Computed values

Crystal	Symmetry	Case	Theory	Remark	Lattice thermal conductivity at 300 K (1e17 defects/cm³) [W/(m K)]	Lattice thermal conductivity at 300 K (1e18 defects/cm³) [W/(m K)]	Lattice thermal conductivity at 300 K (1e19 defects/cm³) [W/(m K)]	Lattice thermal conductivity at 300 K (1e20 defects/cm³) [W/(m K)]
3C-SiC	F-43m	Be on C's site, neutral, 2 unpaired electrons	r2SCAN + T-matrix and Boltzmann transport	this method missed its lab check; leaves out scattering by the defect's spin or reorientation; may not be converged in the phonon mesh	502	476	358	175